Simulation summary

Ga2Al2NP3 (space group R3m); HSE; ΔHf -0.55 eV/atom
AlIn2As3 (space group C2, #5); PET-OMat-S+D3(BJ) (machine-learned potential); ΔHf -0.24 eV/atom